monoclinic rubidium potassium lanthanum bromide (Rb$_{2}$KLaBr$_{6}$) in P2$_{1}$/c, No. 14 / r²SCAN + spin-orbit coupling / valence spin splitting: 0.00 meV / valence spin splitting coefficient α: 0.00 eV Å / conduction spin splitting: 0.00 meV / conduction spin splitting coefficient α: 0.00 eV Å